Computed values

With LAK on r2SCAN geometries, we obtain for a Ga atom (bonded to 4 O; 2.90 Å from the defect) at an O vacancy holding one H (charge +1; as H on metal; the missing O was bonded to 2 Ga and 1 Zn; nearest metals Ga at 1.8 Å, Zn at 1.8 Å, Ga at 2.9 Å, Zn at 3.8 Å and Ga at 3.9 Å) in InGaZnO₄ with an amorphous structure (remark: such values missed their lab check; a learned potential made the glass) a quadrupole coupling C_Q of ⁷¹Ga of 28.9 MHz.